Calculated properties

an adlayer of atomic H on Cu(111), 0.9 nm² cell by rev-vdW-DF2 => mean formation energy per adsorbate (15.5 per nm², against H2(g)) -0.16 eV, mean formation energy per adsorbate (17.7 per nm², against H2(g)) -0.12 eV
an adlayer of CH3O on Ru(10-15), 1.35 nm² cell by RPBE//rev-vdW-DF2 => mean formation energy per adsorbate (10.3 per nm², against CH4(g), H2O(g) and H2(g)) 1.74 eV, mean formation energy per adsorbate (11.1 per nm², against CH4(g), H2O(g) and H2(g)) 1.93 eV
layer of adsorbed SiH3 on the Si-terminated PtSi(011) slab (axes labelled so that b < a < c), slab cell with a surface area of 1.58 nm² by rev-vdW-DF2 (remark: not checked against measurements) => mean formation energy per adsorbate (0.6 per nm², against SiH4(g) and H2(g)) -0.90 eV, mean formation energy per adsorbate (2.5 per nm², against SiH4(g) and H2(g)) -0.93 eV, mean formation energy per adsorbate (3.8 per nm², against SiH4(g) and H2(g)) -0.90 eV, mean formation energy per adsorbate (5.1 per nm², against SiH4(g) and H2(g)) -0.89 eV, mean formation energy per adsorbate (5.7 per nm², against SiH4(g) and H2(g)) -0.80 eV, mean formation energy per adsorbate (6.3 per nm², against SiH4(g) and H2(g)) -0.72 eV
(CH3)3CN-covered Si-terminated tetragonal MoSi2(112), slab cell with a surface area of 1.65 nm² by rev-vdW-DF2 (remark: not checked against measurements; the surface itself rearranges) => mean formation energy per adsorbate (4.2 per nm², against CH4(g), NH3(g) and H2(g)) 2.69 eV
CH3C adlayer on Si-terminated C54-TiSi2(111), slab cell with a surface area of 1.36 nm² by optB88-vdW//rev-vdW-DF2 (remark: not checked against measurements; the surface itself rearranges) => mean formation energy per adsorbate (7.3 per nm², against CH4(g) and H2(g)) 1.97 eV, mean formation energy per adsorbate (9.5 per nm², against CH4(g) and H2(g)) 2.17 eV, mean formation energy per adsorbate (11.0 per nm², against CH4(g) and H2(g)) 2.46 eV
overlayer of OH on Si-terminated NbSi2(10-12), slab cell with a surface area of 1.53 nm² by RPBE//rev-vdW-DF2 (remark: not checked against measurements; lies above a mixture of thinner and denser layers in rev-vdW-DF2) => mean formation energy per adsorbate (5.9 per nm², against H2O(g) and H2(g)) -0.70 eV
adlayer of Cp on Rh(111), slab cell with a surface area of 1.01 nm² by r2SCAN+rVV10//rev-vdW-DF2 (remark: not checked against measurements; the slab's lower magnetic state isn't used) => mean formation energy per adsorbate (1.0 per nm², against CH4(g) and H2(g)) 4.02 eV, mean formation energy per adsorbate (2.0 per nm², against CH4(g) and H2(g)) 4.13 eV, mean formation energy per adsorbate (3.0 per nm², against CH4(g) and H2(g)) 4.30 eV, mean formation energy per adsorbate (4.0 per nm², against CH4(g) and H2(g)) 4.70 eV
overlayer of CHC on Si-terminated Mo3Si(110), slab cell with a surface area of 1.35 nm² by rev-vdW-DF2 (remark: not checked against measurements) => mean formation energy per adsorbate (0.7 per nm², against CH4(g) and H2(g)) 2.81 eV, mean formation energy per adsorbate (3.0 per nm², against CH4(g) and H2(g)) 2.83 eV, mean formation energy per adsorbate (4.4 per nm², against CH4(g) and H2(g)) 2.84 eV, mean formation energy per adsorbate (5.9 per nm², against CH4(g) and H2(g)) 2.86 eV
layer of N adatoms on the Al-terminated (110) surface of Al3Ti, slab cell with a surface area of 1.4 nm² by optB88-vdW//rev-vdW-DF2 (remark: not checked against measurements; the surface itself rearranges; may be far too high, as forms that rebuild the surface were set aside) => mean formation energy per adsorbate (12.9 per nm², against N2(g)) -1.77 eV, mean formation energy per adsorbate (15.0 per nm², against N2(g)) -1.69 eV
an adlayer of NH2 on Pt(111), 1.29 nm² cell by optB88-vdW//rev-vdW-DF2 (remark: a forced packing, past saturation; the thin slab's top layer has slid) => mean formation energy per adsorbate (14.8 per nm², against NH3(g) and H2(g)) 1.18 eV
overlayer of (CH3)3CN on Al-terminated Al3Ta(110), slab cell with a surface area of 1.86 nm² by RPBE//rev-vdW-DF2 (remark: not checked against measurements) => mean formation energy per adsorbate (4.3 per nm², against CH4(g), NH3(g) and H2(g)) 4.55 eV
Cl/IrSi(011), Si-terminated, axes b < a < c, slab cell with a surface area of 1.57 nm² by optB88-vdW//rev-vdW-DF2 (remark: not checked against measurements; the surface itself rearranges) => mean formation energy per adsorbate (11.4 per nm², against Cl2(g)) -1.49 eV
Mo(110) slab with a SiCl adsorbate layer, slab cell with a surface area of 1.12 nm² by RPBE//rev-vdW-DF2 => mean formation energy per adsorbate (3.6 per nm², against SiH4(g), HCl(g) and H2(g)) -2.07 eV, mean formation energy per adsorbate (5.3 per nm², against SiH4(g), HCl(g) and H2(g)) -1.95 eV, mean formation energy per adsorbate (7.1 per nm², against SiH4(g), HCl(g) and H2(g)) -1.87 eV, mean formation energy per adsorbate (8.9 per nm², against SiH4(g), HCl(g) and H2(g)) -1.57 eV, mean formation energy per adsorbate (10.7 per nm², against SiH4(g), HCl(g) and H2(g)) -1.34 eV
Co(0001) with an adsorbed Me-amd layer, 0.85 nm² cell, Me-amd: N,N'-dimethylacetamidinate by r2SCAN+rVV10//rev-vdW-DF2 (remark: not checked against measurements) => mean formation energy per adsorbate (1.2 per nm², against CH4(g), NH3(g) and H2(g)) 3.52 eV, mean formation energy per adsorbate (2.4 per nm², against CH4(g), NH3(g) and H2(g)) 3.63 eV, mean formation energy per adsorbate (3.5 per nm², against CH4(g), NH3(g) and H2(g)) 3.91 eV
an adlayer of Cp on Al-terminated γ-TiAl(110), 1.83 nm² cell by optB88-vdW//rev-vdW-DF2 (remark: not checked against measurements) => mean formation energy per adsorbate (0.5 per nm², against CH4(g) and H2(g)) 5.22 eV, mean formation energy per adsorbate (1.1 per nm², against CH4(g) and H2(g)) 5.21 eV, mean formation energy per adsorbate (1.6 per nm², against CH4(g) and H2(g)) 5.20 eV, mean formation energy per adsorbate (2.2 per nm², against CH4(g) and H2(g)) 5.19 eV, mean formation energy per adsorbate (2.7 per nm², against CH4(g) and H2(g)) 5.33 eV, mean formation energy per adsorbate (3.3 per nm², against CH4(g) and H2(g)) 5.41 eV
adsorbed layer of fluorine atoms on the Si termination of TiSi(210) (lattice constants a > c > b), slab cell with a surface area of 0.97 nm² by rev-vdW-DF2 (remark: not checked against measurements; the surface itself rearranges) => mean formation energy per adsorbate (16.4 per nm², against F2(g)) -3.74 eV
an adlayer of atomic Cl on Al/Rh-terminated RhAl(110), 1.01 nm² cell by r2SCAN+rVV10//rev-vdW-DF2 (remark: not checked against measurements) => mean formation energy per adsorbate (8.9 per nm², against Cl2(g)) -1.99 eV, mean formation energy per adsorbate (11.9 per nm², against Cl2(g)) -1.54 eV
adlayer of WCp on W(110), slab cell with a surface area of 1.14 nm² by optB88-vdW//rev-vdW-DF2 (remark: not checked against measurements; lies above a mixture of thinner and denser layers in rev-vdW-DF2) => mean formation energy per adsorbate (1.8 per nm², against W(s), CH4(g) and H2(g)) 4.48 eV, mean formation energy per adsorbate (2.6 per nm², against W(s), CH4(g) and H2(g)) 4.33 eV, mean formation energy per adsorbate (4.4 per nm², against W(s), CH4(g) and H2(g)) 5.05 eV
Br adatom layer on Al3Sc(111) terminated by both Al and Sc atoms, slab cell with a surface area of 1.16 nm² by rev-vdW-DF2 (remark: not checked against measurements; lies above a mixture of thinner and denser layers in rev-vdW-DF2) => mean formation energy per adsorbate (8.6 per nm², against Br2(g)) -1.95 eV
C adatom overlayer on Ir(211), slab cell with a surface area of 1.09 nm² by r2SCAN+rVV10//rev-vdW-DF2 (remark: the surface itself rearranges; may be far too high, as forms that rebuild the surface were set aside) => mean formation energy per adsorbate (11.0 per nm², against CH4(g) and H2(g)) 1.91 eV, mean formation energy per adsorbate (14.6 per nm², against CH4(g) and H2(g)) 2.29 eV
I adatom layer on CoSi2(110) terminated by both Co and Si atoms, slab cell with a surface area of 1.21 nm² by optB88-vdW//rev-vdW-DF2 (remark: not checked against measurements) => mean formation energy per adsorbate (5.8 per nm², against I2(g)) -1.42 eV, mean formation energy per adsorbate (6.6 per nm², against I2(g)) -1.34 eV, mean formation energy per adsorbate (7.4 per nm², against I2(g)) -1.29 eV
acac-covered NiAl(110) with Al/Ni termination, 0.94 nm² cell, acac: acetylacetonate by rev-vdW-DF2 (remark: not checked against measurements; the surface itself rearranges; at best metastable in rev-vdW-DF2; may be far too high, as forms that rebuild the surface were set aside) => mean formation energy per adsorbate (5.3 per nm², against CH4(g), H2O(g) and H2(g)) 5.26 eV
an adlayer of acac on Ni/Si-terminated NiSi(010) (axes b < a < c), 1.16 nm² cell, acac: acetylacetonate by r2SCAN+rVV10//rev-vdW-DF2 (remark: not checked against measurements; at best metastable in rev-vdW-DF2; a forced packing, past saturation) => mean formation energy per adsorbate (5.2 per nm², against CH4(g), H2O(g) and H2(g)) 5.74 eV
Ni(111) slab with a CHC adsorbate layer, slab cell with a surface area of 0.85 nm² by r2SCAN+rVV10//rev-vdW-DF2 (remark: not checked against measurements) => mean formation energy per adsorbate (1.2 per nm², against CH4(g) and H2(g)) 2.81 eV, mean formation energy per adsorbate (2.4 per nm², against CH4(g) and H2(g)) 2.79 eV, mean formation energy per adsorbate (3.5 per nm², against CH4(g) and H2(g)) 2.82 eV, mean formation energy per adsorbate (4.7 per nm², against CH4(g) and H2(g)) 2.83 eV, mean formation energy per adsorbate (5.9 per nm², against CH4(g) and H2(g)) 3.12 eV, mean formation energy per adsorbate (7.1 per nm², against CH4(g) and H2(g)) 3.28 eV
N adatom layer on CoSi(100) terminated by both Co and Si atoms, slab cell with a surface area of 1.17 nm² by optB88-vdW//rev-vdW-DF2 (remark: not checked against measurements; lies above a mixture of thinner and denser layers in rev-vdW-DF2) => mean formation energy per adsorbate (5.1 per nm², against N2(g)) 0.09 eV
adlayer of atomic P on Ru/Si-terminated CsCl-type RuSi(110), slab cell with a surface area of 0.97 nm² by rev-vdW-DF2 (remark: not checked against measurements; lies above a mixture of thinner and denser layers in rev-vdW-DF2) => mean formation energy per adsorbate (12.3 per nm², against PH3(g) and H2(g)) -0.59 eV
CH3O* adlayer on HfSi(210) (Si termination, b < c < a), slab cell with a surface area of 1.07 nm² by RPBE//rev-vdW-DF2 (remark: not checked against measurements; the surface itself rearranges; at best metastable in rev-vdW-DF2; may be far too high, as forms that rebuild the surface were set aside) => mean formation energy per adsorbate (12.2 per nm², against CH4(g), H2O(g) and H2(g)) 1.54 eV
NH2* on Ni-terminated δ-Ni2Si(100) (b < a < c), slab cell with a surface area of 1.05 nm² by r2SCAN+rVV10//rev-vdW-DF2 (remark: not checked against measurements; the surface itself rearranges) => mean formation energy per adsorbate (11.5 per nm², against NH3(g) and H2(g)) -0.17 eV, mean formation energy per adsorbate (14.3 per nm², against NH3(g) and H2(g)) 0.11 eV
NH2 on CoAl(110) with mixed Al/Co termination, slab cell with a surface area of 0.91 nm² by RPBE//rev-vdW-DF2 (remark: not checked against measurements) => mean formation energy per adsorbate (1.1 per nm², against NH3(g) and H2(g)) -0.11 eV, mean formation energy per adsorbate (4.4 per nm², against NH3(g) and H2(g)) -0.03 eV, mean formation energy per adsorbate (8.8 per nm², against NH3(g) and H2(g)) 0.05 eV, mean formation energy per adsorbate (9.9 per nm², against NH3(g) and H2(g)) 0.17 eV, mean formation energy per adsorbate (11.0 per nm², against NH3(g) and H2(g)) 0.27 eV, mean formation energy per adsorbate (13.2 per nm², against NH3(g) and H2(g)) 0.57 eV